DFT results

| formula | space group | system | functional | remark | ΔEf [eV] |
|---|---|---|---|---|---|
| rhombohedral Al3 Ga1 In2 N6 | R3, #146 | neutral indium vacancy defect (VIn) (site 1 of 2), pure-element reservoirs, 48-atom supercell | HSE06 hybrid DFT | doubtful: it includes the strain energy of another functional's geometry | 6.17 |
| orthorhombic ordered Ga0.75Al0.25P0.5Sb0.5 | Cmm2, #35 | neutral gallium vacancy defect (VGa) (site 1 of 2), pure-element reservoirs, 32-atom supercell | PET-MAD-S 1.6 (machine-learned potential) | - | 2.37 |
| orthorhombic Hf5 Ru6 Sn1 | Immm, #71 | neutral interstitial boron atom (B_i), pure-element reservoirs, 24-atom supercell | r2SCAN+rVV10 | - | 1.91 |
| monoclinic Pb1 Sn4 Te5 | C2/m, #12 | neutral native lead interstitial (Pb_i), pure-element reservoirs, 30-atom supercell | OFR2 | doubtful: it includes the strain energy of another functional's geometry | 1.45 |
| monoclinic ordered Cd0.8Hg0.2Te | Cm, #8 | neutral interstitial hydrogen atom (H_i), pure-element reservoirs, 30-atom supercell | PET-OMat-S (machine-learned potential) | - | 0.97 |
| trigonal In3 Ir1 La3 Sn2 | P31m, #157 | neutral iridium on the indium site (IrIn), pure-element reservoirs, 27-atom supercell | HSE06 hybrid DFT | doubtful: it includes the strain energy of another functional's geometry | 1.11 |
| tetragonal Ag1 Pt6 Zr1 | P4/mmm, #123 | neutral platinum vacancy defect (VPt) (next to 4 Ag and 8 Pt), pure-element reservoirs, 32-atom supercell | BEEF-vdW | - | 1.35 |
| Si3CGe2 | Cm | neutral Si vacancy (site 1 of 3), 36-atom cell, from the pure elements | DFT (PBEsol) | - | 3.15 |